Calculated properties

Calculations on Rh$_4$Pt$_4$Sn (I4/mmm, tetragonal) with r2SCAN yield an absorption cross section per particle volume (C$_{abs}$/V) for a small sphere immersed in water, 400 to 700 nm of 12 μm²/μm³ and an absorption cross section per particle volume (C$_{abs}$/V) for a small sphere immersed in water, 700 to 1350 nm of 2.9 μm²/μm³. Calculations on PdSe$_2$ (R$\bar{3}$m, rhombohedral) with r²SCAN+rVV10 yield an absorption cross section per particle volume (C$_{abs}$/V) for a small sphere immersed in water, 400 to 700 nm of 14 μm²/μm³ and an absorption cross section per particle volume (C$_{abs}$/V) for a small sphere immersed in water, 700 to 1350 nm of 3.8 μm²/μm³. Calculations on VCrMnSi (F$\bar{4}$3m, cubic) with r2SCAN yield an absorption cross section per particle volume (C$_{abs}$/V) for a small sphere immersed in water, 400 to 700 nm of 6.4 μm²/μm³ and an absorption cross section per particle volume (C$_{abs}$/V) for a small sphere immersed in water, 700 to 1350 nm of 2.4 μm²/μm³. With r2SCAN, we obtain for LaRhGe$_3$ (I4mm, tetragonal) an absorption cross section per particle volume (C$_{abs}$/V) for a small sphere immersed in water, 400 to 700 nm of 13 μm²/μm³ and an absorption cross section per particle volume (C$_{abs}$/V) for a small sphere immersed in water, 700 to 1350 nm of 4.4 μm²/μm³. Calculations on BaIr4Ge6 (Fmm2) with r2SCAN yield an absorption cross section per particle volume (C$_{abs}$/V) for a small sphere immersed in water, 400 to 700 nm of 7.9 μm²/μm³ and an absorption cross section per particle volume (C$_{abs}$/V) for a small sphere immersed in water, 700 to 1350 nm of 2.8 μm²/μm³. Calculations on Cu$_2$AuAl (Pmmn, orthorhombic) with r2SCAN yield an absorption cross section per particle volume (C$_{abs}$/V) for a small sphere immersed in water, 400 to 700 nm of 24 μm²/μm³ and an absorption cross section per particle volume (C$_{abs}$/V) for a small sphere immersed in water, 700 to 1350 nm of 2.4 μm²/μm³. With r²SCAN+rVV10, we obtain for Y$_6$PdTe$_5$ (C2/m, monoclinic) an absorption cross section per particle volume (C$_{abs}$/V) for a small sphere immersed in water, 400 to 700 nm of 15 μm²/μm³ and an absorption cross section per particle volume (C$_{abs}$/V) for a small sphere immersed in water, 700 to 1350 nm of 12 μm²/μm³. Calculations on HfZr3Pd12 (P4/mmm) with r2SCAN yield an absorption cross section per particle volume (C$_{abs}$/V) for a small sphere immersed in water, 400 to 700 nm of 6.7 μm²/μm³ and an absorption cross section per particle volume (C$_{abs}$/V) for a small sphere immersed in water, 700 to 1350 nm of 1.7 μm²/μm³. With r2SCAN, we obtain for V$_4$SiC$_3$ (P6$_3$/mmc, hexagonal) an absorption cross section per particle volume (C$_{abs}$/V) for a small sphere immersed in water, 400 to 700 nm of 13 μm²/μm³ and an absorption cross section per particle volume (C$_{abs}$/V) for a small sphere immersed in water, 700 to 1350 nm of 4.5 μm²/μm³. Calculations on Ti2Pd3Pt3 (P63/mmc) with r2SCAN yield an absorption cross section per particle volume (C$_{abs}$/V) for a small sphere immersed in water, 400 to 700 nm of 6.6 μm²/μm³ and an absorption cross section per particle volume (C$_{abs}$/V) for a small sphere immersed in water, 700 to 1350 nm of 2.1 μm²/μm³. Calculations on BaNiIr2 (R-3m) with r2SCAN yield an absorption cross section per particle volume (C$_{abs}$/V) for a small sphere immersed in water, 400 to 700 nm of 13 μm²/μm³ and an absorption cross section per particle volume (C$_{abs}$/V) for a small sphere immersed in water, 700 to 1350 nm of 2.7 μm²/μm³. With r²SCAN+rVV10, we obtain for ZnIn$_5$Se$_8$ (F$\bar{4}$3m, cubic) an absorption cross section per particle volume (C$_{abs}$/V) for a small sphere immersed in water, 400 to 700 nm of 3.0 μm²/μm³ and an absorption cross section per particle volume (C$_{abs}$/V) for a small sphere immersed in water, 700 to 1350 nm of 7.0 μm²/μm³. With r2SCAN, we obtain for BaLa2Ag3 (P4/mmm) an absorption cross section per particle volume (C$_{abs}$/V) for a small sphere immersed in water, 400 to 700 nm of 27 μm²/μm³ and an absorption cross section per particle volume (C$_{abs}$/V) for a small sphere immersed in water, 700 to 1350 nm of 10 μm²/μm³. With r2SCAN, we obtain for Ti$_2$VAuC (P4/mmm, tetragonal) an absorption cross section per particle volume (C$_{abs}$/V) for a small sphere immersed in water, 400 to 700 nm of 12 μm²/μm³ and an absorption cross section per particle volume (C$_{abs}$/V) for a small sphere immersed in water, 700 to 1350 nm of 3.8 μm²/μm³. With r2SCAN, we obtain for TaNb$_2$Ga$_2$ (P4/mbm, tetragonal) an absorption cross section per particle volume (C$_{abs}$/V) for a small sphere immersed in water, 400 to 700 nm of 12 μm²/μm³ and an absorption cross section per particle volume (C$_{abs}$/V) for a small sphere immersed in water, 700 to 1350 nm of 5.3 μm²/μm³. Calculations on Y4GeN3 (P63/mmc) with r2SCAN yield an absorption cross section per particle volume (C$_{abs}$/V) for a small sphere immersed in water, 400 to 700 nm of 26 μm²/μm³ and an absorption cross section per particle volume (C$_{abs}$/V) for a small sphere immersed in water, 700 to 1350 nm of 9.1 μm²/μm³. Calculations on VW2MnB4 (Pmm2) with r2SCAN yield an absorption cross section per particle volume (C$_{abs}$/V) for a small sphere immersed in water, 400 to 700 nm of 14 μm²/μm³ and an absorption cross section per particle volume (C$_{abs}$/V) for a small sphere immersed in water, 700 to 1350 nm of 4.4 μm²/μm³. With r2SCAN, we obtain for LaMg$_5$Pd$_2$ (Immm, orthorhombic) an absorption cross section per particle volume (C$_{abs}$/V) for a small sphere immersed in water, 400 to 700 nm of 28 μm²/μm³ and an absorption cross section per particle volume (C$_{abs}$/V) for a small sphere immersed in water, 700 to 1350 nm of 3.4 μm²/μm³. Calculations on SrSn$_2$ (P$\bar{3}$m1, trigonal) with r2SCAN yield an absorption cross section per particle volume (C$_{abs}$/V) for a small sphere immersed in water, 400 to 700 nm of 8.6 μm²/μm³ and an absorption cross section per particle volume (C$_{abs}$/V) for a small sphere immersed in water, 700 to 1350 nm of 2.5 μm²/μm³. With r2SCAN, we obtain for Ca3YIn4 (P4/mmm) an absorption cross section per particle volume (C$_{abs}$/V) for a small sphere immersed in water, 400 to 700 nm of 19 μm²/μm³ and an absorption cross section per particle volume (C$_{abs}$/V) for a small sphere immersed in water, 700 to 1350 nm of 6.6 μm²/μm³. With r2SCAN, we obtain for SrAg$_2$Al$_{10}$ (Fmmm, orthorhombic) an absorption cross section per particle volume (C$_{abs}$/V) for a small sphere immersed in water, 400 to 700 nm of 7.0 μm²/μm³ and an absorption cross section per particle volume (C$_{abs}$/V) for a small sphere immersed in water, 700 to 1350 nm of 2.0 μm²/μm³. Calculations on LaCuAu$_{11}$ (C2/m, monoclinic) with r2SCAN yield an absorption cross section per particle volume (C$_{abs}$/V) for a small sphere immersed in water, 400 to 700 nm of 23 μm²/μm³ and an absorption cross section per particle volume (C$_{abs}$/V) for a small sphere immersed in water, 700 to 1350 nm of 3.6 μm²/μm³. With r2SCAN, we obtain for Ca$_3$LaAu$_2$ (Pmc2$_1$, orthorhombic) an absorption cross section per particle volume (C$_{abs}$/V) for a small sphere immersed in water, 400 to 700 nm of 40 μm²/μm³ and an absorption cross section per particle volume (C$_{abs}$/V) for a small sphere immersed in water, 700 to 1350 nm of 5.9 μm²/μm³. With r2SCAN, we obtain for Sc$_2$RuAl (Fm$\bar{3}$m, cubic) an absorption cross section per particle volume (C$_{abs}$/V) for a small sphere immersed in water, 400 to 700 nm of 12 μm²/μm³ and an absorption cross section per particle volume (C$_{abs}$/V) for a small sphere immersed in water, 700 to 1350 nm of 7.2 μm²/μm³.